| compound | case | functional | largest force drawing N back toward the surface [eV/Å] | vertical rise Δz of N at maximum force [Å] | polar ejection angle θ as the N clears the surface [deg] | lateral translational energy of N upon detachment from the surface [eV] | slab kinetic energy at the moment of N escape [eV] | displacement of the most displaced slab atom as the nitrogen atom clears the surface [Å] |
|---|---|---|---|---|---|---|---|---|
| bare TiN(111), ending in Ti | recoil ejection of N from the surface, 9.892 eV N recoil perpendicular to and away from the surface, site 1.14 Å below the outermost atom, 6 N–Ti surface bonds, cell area 0.93 nm², 0 K, one run | r2SCAN molecular dynamics | 5.08 | 2.78 | 4 | 0.00 | 0.26 | 0.27 |